Relaxed structures from a DFT study of interstitial Al at the perfect 60° dislocation in Si (Fd-3m)

They can include metastable forms and reference structures, such as a clean host or a free molecule. Learned potentials proposed many of the starting structures, and made any amorphous part.

The defect in the dipole's cell (AlSi576, charge +1), relaxed in r2SCAN:
577
Lattice="18.2425 -18.9558 -1.0481 21.6862 18.9558 0.6063 0 0 15.3992" pbc="T T T"
Si 23.798 -0.415 -0.164
Si 17.623 -2.762 -0.057
Si 25.928 0.446 -0.148
Si 19.825 -16.201 0.007
Si 22.11 -15.402 0.021
Si 15.474 -3.598 0.009
Si 22.095 -3.565 -0.026
Si 24.303 -2.747 0
Si 15.482 -15.432 0.06
Si 15.637 -13.081 0.131
Si 22.274 -13.034 0.071
Si 17.843 -12.251 0.086
Si 24.548 -12.271 0.113
Si 17.888 -9.892 0.105
Si 24.592 -9.876 0.111
Si 20.099 -9.087 0.083
Si 13.498 -6.833 0.143
Si 20.044 -6.725 0.053
Si 26.84 -6.65 0.129
Si 15.64 -5.951 0.087
Si 22.255 -5.929 0.054
Si 11.298 -3.18 0.142
Si 13.54 -9.151 0.172
Si 26.849 -9.076 0.172
Si 29.094 -5.763 0.194
Si 29.093 -3.309 0.159
Si 11.34 -9.881 0.337
Si 10.892 -0.932 0.331
Si 31.537 -2.634 0.353
Si 32.229 -0.326 0.449
Si 9.127 -6.144 0.478
Si 38.806 -0.428 0.512
Si 34.507 0.4 0.515
Si 6.913 -6.784 0.597
Si 9.143 -3.858 0.585
Si 34.948 2.734 0.722
Si 4.991 -2.747 0.752
Si 30.794 3.845 0.892
Si 33.026 6.769 0.875
Si 5.435 -0.411 0.966
Si 7.71 0.31 1.037
Si 1.153 0.411 0.972
Si 30.81 6.131 0.995
Si 8.399 2.619 1.133
Si 28.597 9.866 1.131
Si 29.055 0.882 1.246
Si 28.644 3.144 1.312
Si 10.84 3.29 1.343
Si 10.84 5.744 1.298
Si 26.441 6.801 1.303
Si 13.087 9.06 1.318
Si 26.401 9.124 1.287
Si 24.303 13.066 1.342
Si 17.674 5.913 1.433
Si 24.292 5.937 1.386
Si 13.092 6.634 1.362
Si 19.885 6.71 1.43
Si 19.835 9.073 1.398
Si 15.342 9.862 1.374
Si 22.046 9.878 1.371
Si 22.096 12.237 1.391
Si 15.392 12.258 1.371
Si 17.666 13.018 1.412
Si 24.458 15.418 1.414
Si 15.619 2.725 1.498
Si 22.299 2.747 1.54
Si 17.826 3.547 1.517
Si 24.447 3.585 1.471
Si 17.837 15.386 1.462
Si 20.122 16.186 1.473
Si 13.973 -0.458 1.678
Si 20.522 -0.417 1.734
Si 16.111 0.389 1.669
Si 22.694 0.405 1.746
Si 27.166 -0.309 1.784
Si 18.759 -15.4 1.942
Si 18.75 -3.57 1.885
Si 14.375 -2.808 1.929
Si 20.933 -2.763 1.877
Si 16.522 -16.238 1.963
Si 18.929 -13.04 2
Si 21.168 -12.239 1.996
Si 21.218 -9.871 2.007
Si 16.795 -9.098 2.036
Si 23.455 -9.083 2.026
Si 16.735 -6.745 2.013
Si 23.415 -6.703 1.991
Si 18.919 -5.93 1.97
Si 25.65 -5.888 2.03
Si 12.364 -3.907 2.047
Si 25.535 -3.505 1.956
Si 27.778 -2.619 2.018
Si 14.579 -12.261 2.064
Si 14.612 -9.924 2.093
Si 27.973 -9.921 2.115
Si 30.23 -6.62 2.143
Si 12.435 -6.189 2.121
Si 32.519 -5.882 2.244
Si 10.238 -9.161 2.3
Si 32.643 -3.495 2.283
Si 34.991 -2.763 2.346
Si 31.195 0.709 2.29
Si 10.23 -6.862 2.363
Si 35.508 -0.434 2.434
Si 5.865 -5.965 2.546
Si 8.125 -2.952 2.545
Si 37.776 0.38 2.451
Si 5.938 -3.638 2.644
Si 33.963 3.617 2.666
Si 10.845 -0.899 2.776
Si 31.76 2.942 2.756
Si 34.06 5.947 2.77
Si 2.193 -0.4 2.898
Si 4.48 0.405 2.936
Si 8.567 -0.67 2.958
Si 4.954 2.742 2.994
Si 29.715 6.834 2.967
Si 29.698 9.136 3.029
Si 7.299 3.465 3.061
Si 7.419 5.856 3.095
Si 27.546 6.059 3.219
Si 9.708 6.598 3.2
Si 11.961 9.901 3.225
Si 25.311 9.928 3.209
Si 25.347 12.256 3.249
Si 12.147 2.625 3.324
Si 27.631 3.738 3.329
Si 14.284 5.878 3.308
Si 16.518 6.692 3.345
Si 23.187 6.73 3.311
Si 16.481 9.073 3.309
Si 23.136 9.083 3.288
Si 18.72 9.859 3.324
Si 18.774 12.227 3.334
Si 21.014 13.028 3.327
Si 25.551 2.796 3.41
Si 14.393 3.495 3.387
Si 21.171 3.559 3.447
Si 21.004 5.917 3.36
Si 21.192 15.388 3.387
Si 23.436 16.218 3.368
Si 12.687 0.306 3.505
Si 18.989 2.748 3.464
Si 17.219 -0.423 3.638
Si 19.382 0.402 3.634
Si 23.901 -0.397 3.691
Si 26.059 0.482 3.693
Si 22.102 -3.557 3.822
Si 17.633 -2.766 3.801
Si 24.317 -2.742 3.848
Si 19.822 -16.198 3.857
Si 15.473 -15.431 3.897
Si 22.104 -15.395 3.87
Si 22.271 -13.029 3.92
Si 17.842 -12.251 3.934
Si 20.1 -9.086 3.931
Si 20.047 -6.721 3.9
Si 15.641 -5.956 3.943
Si 22.26 -5.924 3.902
Si 15.487 -3.601 3.854
Si 11.221 -2.999 3.856
Si 15.633 -13.077 3.969
Si 24.545 -12.267 3.96
Si 17.888 -9.891 3.954
Si 24.591 -9.874 3.96
Si 26.847 -9.076 4.02
Si 13.513 -6.871 4.048
Si 26.837 -6.651 3.977
Si 29.089 -5.764 4.039
Si 29.081 -3.314 3.993
Si 13.546 -9.18 4.051
Si 11.34 -9.9 4.192
Si 31.51 -2.645 4.191
Si 32.094 -0.318 4.211
Si 9.137 -6.096 4.316
Si 34.425 0.406 4.327
Si 6.923 -6.755 4.44
Si 9.135 -3.798 4.41
Si 38.806 -0.432 4.365
Si 5.017 -2.749 4.618
Si 34.932 2.733 4.555
Si 33.02 6.749 4.73
Si 1.134 0.416 4.816
Si 30.807 3.798 4.756
Si 5.538 -0.424 4.857
Si 30.806 6.094 4.851
Si 7.881 0.289 4.975
Si 8.433 2.625 4.994
Si 28.6 9.893 4.977
Si 26.421 6.863 5.112
Si 26.394 9.172 5.116
Si 10.856 3.298 5.202
Si 10.846 5.749 5.153
Si 24.293 5.949 5.231
Si 13.096 6.637 5.214
Si 13.088 9.063 5.17
Si 19.836 9.072 5.25
Si 15.343 9.86 5.226
Si 22.048 9.878 5.221
Si 22.098 12.238 5.243
Si 15.393 12.253 5.224
Si 24.31 13.059 5.202
Si 15.608 2.726 5.345
Si 28.711 3.011 5.27
Si 24.442 3.596 5.318
Si 17.67 5.91 5.284
Si 19.884 6.707 5.281
Si 17.667 13.015 5.262
Si 17.837 15.38 5.312
Si 24.476 15.415 5.277
Si 20.119 16.183 5.321
Si 22.299 2.754 5.385
Si 17.823 3.542 5.367
Si 13.84 -0.503 5.5
Si 16.006 0.377 5.503
Si 20.552 -0.413 5.571
Si 22.717 0.413 5.569
Si 18.76 -3.571 5.739
Si 20.943 -2.76 5.727
Si 27.224 -0.331 5.668
Si 16.509 -16.234 5.809
Si 18.752 -15.402 5.793
Si 21.166 -12.241 5.848
Si 23.414 -6.705 5.841
Si 18.93 -5.929 5.821
Si 12.291 -3.738 5.81
Si 25.535 -3.51 5.806
Si 14.377 -2.81 5.766
Si 18.925 -13.042 5.851
Si 14.597 -12.275 5.919
Si 21.216 -9.872 5.858
Si 16.802 -9.095 5.887
Si 23.454 -9.085 5.876
Si 16.746 -6.74 5.864
Si 12.388 -6.063 5.937
Si 25.648 -5.892 5.882
Si 27.782 -2.642 5.868
Si 14.63 -9.949 5.953
Si 27.973 -9.916 5.965
Si 30.228 -6.612 5.992
Si 10.242 -9.142 6.141
Si 32.518 -5.874 6.091
Si 32.643 -3.485 6.123
Si 10.222 -6.84 6.203
Si 34.989 -2.759 6.19
Si 31.37 0.659 6.203
Si 35.467 -0.423 6.253
Si 37.755 0.385 6.288
Si 29.08 0.9 6.279
Si 5.882 -5.957 6.402
Si 8.187 -2.951 6.419
Si 5.983 -3.627 6.51
Si 34.006 3.624 6.523
Si 31.82 2.938 6.613
Si 34.076 5.951 6.623
Si 2.171 -0.397 6.726
Si 4.44 0.416 6.745
Si 4.952 2.748 6.835
Si 29.711 6.855 6.803
Si 8.77 -0.727 6.916
Si 7.299 3.48 6.901
Si 7.418 5.867 6.94
Si 29.703 9.154 6.869
Si 27.504 6.185 7.035
Si 9.707 6.606 7.049
Si 27.57 3.904 7.094
Si 23.14 9.088 7.139
Si 11.961 9.908 7.075
Si 25.325 9.912 7.075
Si 25.363 12.249 7.109
Si 12.15 2.594 7.183
Si 25.557 2.813 7.244
Si 14.39 3.485 7.24
Si 14.28 5.871 7.161
Si 21.011 5.917 7.211
Si 16.514 6.688 7.196
Si 23.193 6.735 7.161
Si 16.479 9.069 7.16
Si 18.717 9.857 7.174
Si 18.771 12.224 7.185
Si 21.01 13.025 7.177
Si 21.184 15.385 7.235
Si 23.421 16.221 7.21
Si 18.991 2.748 7.313
Si 21.174 3.557 7.298
Si 12.751 0.28 7.428
Si 17.215 -0.42 7.45
Si 23.844 -0.393 7.539
Si 19.39 0.401 7.46
Si 25.981 0.478 7.509
Si 17.624 -2.761 7.643
Si 19.824 -16.202 7.706
Si 22.109 -15.402 7.721
Si 15.475 -3.597 7.708
Si 22.108 -3.555 7.674
Si 24.319 -2.733 7.698
Si 15.484 -15.432 7.761
Si 15.638 -13.081 7.83
Si 22.274 -13.033 7.771
Si 24.548 -12.27 7.813
Si 17.844 -12.249 7.786
Si 17.891 -9.889 7.805
Si 24.593 -9.874 7.811
Si 20.102 -9.084 7.783
Si 13.499 -6.833 7.843
Si 20.049 -6.72 7.753
Si 26.841 -6.647 7.828
Si 15.64 -5.95 7.787
Si 22.261 -5.921 7.753
Si 29.094 -3.3 7.85
Si 11.299 -3.179 7.842
Si 13.541 -9.151 7.871
Si 26.849 -9.074 7.872
Si 29.093 -5.757 7.894
Si 11.342 -9.88 8.036
Si 31.535 -2.643 8.048
Si 10.892 -0.931 8.031
Si 32.218 -0.34 8.121
Si 9.128 -6.142 8.178
Si 38.801 -0.427 8.209
Si 34.498 0.398 8.216
Si 6.913 -6.781 8.298
Si 9.144 -3.856 8.285
Si 34.95 2.732 8.418
Si 4.991 -2.747 8.452
Si 30.81 3.844 8.572
Si 33.028 6.77 8.571
Si 5.435 -0.412 8.666
Si 7.71 0.31 8.737
Si 1.15 0.411 8.67
Si 29.06 0.926 8.706
Si 30.812 6.131 8.687
Si 8.4 2.62 8.833
Si 28.597 9.87 8.832
Si 28.65 3.171 8.988
Si 10.84 3.29 9.043
Si 10.84 5.744 8.998
Si 26.432 6.823 9.011
Si 13.086 9.063 9.018
Si 26.397 9.141 8.997
Si 24.303 13.065 9.044
Si 17.673 5.913 9.133
Si 24.29 5.945 9.086
Si 13.092 6.636 9.062
Si 19.884 6.71 9.129
Si 19.835 9.073 9.098
Si 15.342 9.863 9.075
Si 22.046 9.878 9.071
Si 22.096 12.237 9.091
Si 15.391 12.257 9.074
Si 17.666 13.019 9.112
Si 24.459 15.417 9.114
Si 15.618 2.725 9.197
Si 22.301 2.751 9.241
Si 17.825 3.548 9.216
Si 24.447 3.594 9.162
Si 17.835 15.387 9.161
Si 20.121 16.187 9.172
Si 13.973 -0.458 9.377
Si 20.531 -0.414 9.432
Si 16.111 0.389 9.367
Si 22.706 0.41 9.438
Si 27.229 -0.285 9.493
Si 18.76 -15.398 9.642
Si 18.753 -3.568 9.584
Si 14.375 -2.808 9.628
Si 20.937 -2.76 9.575
Si 16.523 -16.237 9.665
Si 18.931 -13.038 9.7
Si 21.17 -12.236 9.696
Si 21.221 -9.867 9.707
Si 16.795 -9.098 9.735
Si 23.459 -9.077 9.725
Si 16.736 -6.745 9.712
Si 23.422 -6.695 9.69
Si 18.921 -5.928 9.669
Si 25.658 -5.876 9.731
Si 12.363 -3.908 9.746
Si 25.549 -3.487 9.656
Si 27.803 -2.61 9.73
Si 14.578 -12.263 9.763
Si 14.611 -9.926 9.792
Si 27.973 -9.92 9.815
Si 30.228 -6.615 9.844
Si 12.435 -6.19 9.821
Si 32.518 -5.878 9.947
Si 10.238 -9.162 9.999
Si 32.642 -3.49 9.984
Si 34.99 -2.761 10.046
Si 31.181 0.716 9.962
Si 10.23 -6.862 10.063
Si 35.505 -0.432 10.133
Si 5.865 -5.964 10.247
Si 8.125 -2.952 10.245
Si 37.774 0.381 10.15
Si 5.938 -3.637 10.345
Si 31.758 2.947 10.45
Si 33.968 3.612 10.364
Si 10.845 -0.899 10.476
Si 34.057 5.943 10.468
Si 2.192 -0.4 10.596
Si 4.48 0.405 10.635
Si 8.567 -0.67 10.658
Si 4.954 2.742 10.693
Si 29.719 6.834 10.661
Si 29.699 9.136 10.727
Si 7.3 3.465 10.76
Si 7.419 5.857 10.794
Si 27.55 6.068 10.917
Si 9.708 6.599 10.9
Si 11.961 9.905 10.925
Si 25.309 9.932 10.919
Si 12.147 2.624 11.024
Si 27.635 3.743 11.011
Si 14.283 5.878 11.007
Si 16.518 6.692 11.045
Si 23.185 6.73 11.012
Si 16.481 9.072 11.009
Si 23.135 9.084 10.989
Si 18.719 9.859 11.023
Si 18.774 12.227 11.033
Si 25.345 12.259 10.954
Si 21.014 13.028 11.027
Si 25.548 2.813 11.108
Si 14.393 3.494 11.086
Si 21.166 3.56 11.146
Si 21.002 5.918 11.06
Si 21.191 15.388 11.086
Si 23.435 16.219 11.068
Si 12.687 0.305 11.204
Si 18.985 2.748 11.162
Si 17.217 -0.425 11.334
Si 19.38 0.402 11.328
Si 23.882 -0.402 11.398
Si 26.047 0.494 11.397
Si 22.102 -3.555 11.521
Si 17.632 -2.768 11.499
Si 24.319 -2.742 11.549
Al 28.977 0.587 11.518
Si 19.823 -16.197 11.557
Si 15.476 -15.426 11.599
Si 22.105 -15.394 11.569
Si 22.272 -13.028 11.619
Si 17.844 -12.249 11.633
Si 20.102 -9.084 11.63
Si 20.048 -6.719 11.599
Si 15.639 -5.958 11.642
Si 22.261 -5.922 11.601
Si 15.485 -3.603 11.553
Si 11.22 -3 11.556
Si 15.634 -13.074 11.669
Si 24.545 -12.266 11.659
Si 17.89 -9.889 11.653
Si 24.592 -9.873 11.659
Si 26.848 -9.075 11.72
Si 13.51 -6.874 11.748
Si 26.839 -6.649 11.678
Si 29.09 -5.762 11.745
Si 29.09 -3.305 11.703
Si 13.542 -9.185 11.75
Si 11.336 -9.908 11.891
Si 31.513 -2.63 11.893
Si 32.108 -0.296 11.907
Si 9.136 -6.098 12.016
Si 34.445 0.417 12.037
Si 6.923 -6.757 12.14
Si 9.135 -3.799 12.11
Si 38.808 -0.432 12.063
Si 5.016 -2.748 12.318
Si 34.936 2.741 12.259
Si 30.798 3.787 12.449
Si 33.015 6.738 12.429
Si 1.136 0.417 12.514
Si 5.537 -0.423 12.557
Si 30.797 6.087 12.551
Si 7.881 0.289 12.675
Si 8.433 2.626 12.694
Si 28.6 9.889 12.677
Si 26.425 6.849 12.819
Si 26.396 9.162 12.82
Si 28.72 2.928 12.938
Si 10.856 3.298 12.902
Si 10.846 5.748 12.852
Si 24.291 5.945 12.932
Si 13.096 6.637 12.913
Si 13.088 9.062 12.869
Si 19.834 9.072 12.95
Si 15.343 9.861 12.926
Si 22.046 9.878 12.922
Si 22.098 12.238 12.943
Si 15.393 12.254 12.925
Si 24.308 13.062 12.904
Si 15.607 2.725 13.044
Si 24.434 3.591 13.024
Si 17.669 5.909 12.984
Si 19.882 6.707 12.982
Si 17.667 13.015 12.962
Si 17.837 15.38 13.011
Si 24.474 15.417 12.977
Si 20.119 16.183 13.021
Si 22.289 2.754 13.084
Si 17.821 3.541 13.067
Si 13.84 -0.504 13.199
Si 16.005 0.376 13.201
Si 20.537 -0.417 13.267
Si 22.697 0.412 13.271
Si 18.756 -3.573 13.437
Si 20.938 -2.763 13.426
Si 27.21 -0.344 13.429
Si 16.511 -16.234 13.509
Si 18.753 -15.402 13.492
Si 21.166 -12.241 13.547
Si 23.411 -6.707 13.541
Si 18.928 -5.931 13.52
Si 12.29 -3.741 13.509
Si 25.528 -3.515 13.511
Si 14.376 -2.812 13.465
Si 18.926 -13.042 13.55
Si 14.595 -12.276 13.619
Si 21.215 -9.873 13.557
Si 16.8 -9.097 13.586
Si 23.454 -9.087 13.576
Si 16.744 -6.742 13.563
Si 12.386 -6.066 13.637
Si 25.647 -5.896 13.582
Si 27.778 -2.657 13.581
Si 14.628 -9.95 13.652
Si 27.974 -9.916 13.664
Si 30.231 -6.614 13.692
Si 10.238 -9.15 13.84
Si 32.519 -5.868 13.79
Si 32.645 -3.474 13.826
Si 10.22 -6.846 13.902
Si 34.993 -2.757 13.891
Si 31.379 0.667 13.922
Si 35.482 -0.424 13.958
Si 37.765 0.383 13.988
Si 5.882 -5.958 14.102
Si 8.187 -2.951 14.118
Si 5.983 -3.628 14.209
Si 29.088 0.849 14.205
Si 33.999 3.624 14.227
Si 31.804 2.952 14.327
Si 34.072 5.95 14.325
Si 2.171 -0.395 14.425
Si 4.44 0.417 14.444
Si 4.952 2.748 14.534
Si 29.708 6.843 14.506
Si 8.77 -0.727 14.615
Si 7.299 3.48 14.6
Si 7.418 5.867 14.639
Si 29.699 9.145 14.568
Si 27.514 6.13 14.727
Si 9.707 6.606 14.748
Si 27.575 3.833 14.793
Si 23.141 9.085 14.839
Si 11.963 9.906 14.775
Si 25.325 9.91 14.775
Si 25.363 12.247 14.808
Si 12.15 2.593 14.883
Si 25.541 2.787 14.949
Si 14.39 3.484 14.94
Si 14.28 5.87 14.86
Si 21.009 5.917 14.91
Si 16.514 6.687 14.896
Si 23.194 6.731 14.863
Si 16.479 9.067 14.859
Si 18.716 9.857 14.874
Si 18.771 12.224 14.884
Si 21.01 13.025 14.877
Si 21.184 15.385 14.934
Si 23.42 16.223 14.91
Si 18.988 2.747 15.013
Si 21.171 3.557 15
Si 12.752 0.279 15.128
Si 17.211 -0.421 15.15
Si 19.385 0.4 15.161
